Within PBE+D3(BJ), a sheet of Sb2Se3 (Pnma) (2 layers) is found to have a cleavage energy of 0.56 J/m2.